We ran r2SCAN meta-GGA on a neutral selenium-site vacancy (VSe) in Bi2(SeO3)2(SeO4) in C2/c (8f site at (0.13, 0.43, 0.47), Se-rich conditions) and found that its defect formation energy is 3.76 eV.
When a neutral zinc-site vacancy (VZn) in Sr2Cu2ZnO2S2 in I4/mmm (zinc chemical potential at its upper limit) is calculated with r2SCAN meta-GGA (remark: ends as Cu on Zn's site, 4.9 Å from a vacancy of Cu), the defect formation energy is 1.03 eV.
When a neutral Ta vacancy in Ta2Co in I4/mcm (Ta-rich) is calculated with r2SCAN meta-GGA (remark: ends as Co on Ta's site beside a vacancy of Co), the defect formation energy is 3.36 eV.
When a neutral Al vacancy in ZnAlAsSe in R3m (Al-rich) is calculated with r2SCAN meta-GGA, the defect formation energy is 4.53 eV.
We ran r2SCAN meta-GGA on a neutral iridium-site vacancy (VIr) in TaNiRuIr in Pmmm (iridium chemical potential at its upper limit) (remark: ends as Ru on Ir's site, 4.6 Å from a vacancy of Ru) and found that its defect formation energy is 2.64 eV.
We ran r2SCAN meta-GGA on a neutral Ir vacancy in Mg6Ir2Pd in P-3m1 (Ir-rich) (remark: ends as Pd on Ir's site beside a vacancy of Pd) and found that its defect formation energy is 0.69 eV.
When a neutral indium-site vacancy (VIn) in ZrAl3-type Pd3In in I4/mmm (indium chemical potential at its upper limit) is calculated with r2SCAN meta-GGA (remark: ends as Pd on In's site, 5.0 Å from a vacancy of Pd), the defect formation energy is 3.23 eV.
When a neutral titanium-site vacancy (VTi) in titanium silicocarbide MAX phase (Wyckoff 4f, x = 1/3, y = 2/3, z = 0.13, titanium-rich growth) is calculated with r2SCAN meta-GGA (remark: ends as Si on Ti's site beside a vacancy of Si), the defect formation energy is 4.83 eV.